First-principles data

[an independent-particle absorption spectrum (r²SCAN+rVV10, shifted to HSE06's gap)] Na2Ca5Si4S8 (P-3m1): theoretical absorption onset relative to the band gap = 0.00 eV, Δn(589 nm) = 0.119, n at 589 nm = 2.53
[an independent-particle absorption spectrum (r²SCAN, shifted to HSE06's gap)] ordered In0.5Ga0.5O (I4/mcm): theoretical absorption onset relative to the band gap = 0.38 eV, Δn(589 nm) = 0.717, n at 589 nm = 2.60
[an independent-particle absorption spectrum (r²SCAN, shifted to HSE06's gap)] SiP4SeCl2 (P-1), gap: HSE06, wavelength: 589, thickness: 500: theoretical absorption onset relative to the band gap = 0.00 eV, n at 589 nm = 2.70, Δn(589 nm) = 0.576
[an independent-particle absorption spectrum (r²SCAN+U, shifted to HSE06's gap)] MgTaV2O6 (P1), gap: HSE06, wavelength: 633, thickness: 200: theoretical absorption onset relative to the band gap = 0.02 eV, Δn(633 nm) = 1.675
[an independent-particle absorption spectrum (r²SCAN+rVV10, shifted to HSE06's gap)] Zn7Al2(Br2)2(OH)14Cl2F4 (P-1): theoretical absorption onset relative to the band gap = 0.03 eV, Δn(589 nm) = 0.948
[an independent-particle absorption spectrum (r²SCAN+rVV10, shifted to HSE06's gap)] Rb2Te2 (Pbam): theoretical absorption onset relative to the band gap = 0.39 eV, Δn(589 nm) = 0.772, n at 589 nm = 2.47
[an independent-particle absorption spectrum (r²SCAN, shifted to HSE06+D3's gap)] Na4CaBi2 (P2_1/m): theoretical absorption onset relative to the band gap = 0.18 eV
[r²SCAN+U] TiVO3 (R32): theoretical absorption onset relative to the band gap = 0.20 eV, Δn(589 nm) = 0.550, n at 589 nm = 0.91
[an independent-particle absorption spectrum (r²SCAN, shifted to HSE06's gap)] hübnerite (MnWO4), gap: HSE06, wavelength: 193, thickness: 500: theoretical absorption onset relative to the band gap = 0.11 eV, n at 193 nm = 2.64, Δn(193 nm) = 0.439 [lab value: refractive index = 2.22 (huebnerite, at 589 nm), size of the birefringence = 0.13 (hübnerite, single crystal, at 589 nm)]
[an independent-particle absorption spectrum (r²SCAN, shifted to HSE06's gap)] Lu2ZrO5 (Cmc2_1), gap: HSE06, wavelength: 589, thickness: 500: theoretical absorption onset relative to the band gap = 0.27 eV, n at 589 nm = 1.91, Δn(589 nm) = 0.046
[an independent-particle absorption spectrum (r²SCAN+U, shifted to HSE06's gap)] CoFe3Rh8O16 (P-4m2), gap: HSE06, wavelength: 496, thickness: 200: theoretical absorption onset relative to the band gap = 0.08 eV, n at 496 nm = 2.98, Δn(496 nm) = 0.066
[an independent-particle absorption spectrum (r²SCAN, shifted to HSE06's gap)] La3ZnTiS7 (P63), gap: HSE06, wavelength: 589, thickness: 30: theoretical absorption onset relative to the band gap = 0.01 eV, n at 589 nm = 3.66, Δn(589 nm) = 2.589
[an independent-particle absorption spectrum (r²SCAN, shifted to HSE06's gap)] rock-salt BaO (Fm-3m): theoretical absorption onset relative to the band gap = 0.24 eV, Δn(589 nm) = 0.000, n at 589 nm = 1.97 [lab value: refractive index = 1.883 (long-wavelength limit, n infinity)]
[an independent-particle absorption spectrum (r²SCAN+rVV10, shifted to HSE06's gap)] Ga8Sn3Te17 (P4): theoretical absorption onset relative to the band gap = 0.11 eV
[an independent-particle absorption spectrum (r²SCAN, shifted to HSE06's gap)] La3AlTiS7 (P6_3): theoretical absorption onset relative to the band gap = 0.04 eV, Δn(589 nm) = 1.039, n at 589 nm = 2.43
[an independent-particle absorption spectrum (r²SCAN+rVV10, shifted to HSE06's gap)] Tl4BaTe7 (C2): theoretical absorption onset relative to the band gap = 0.16 eV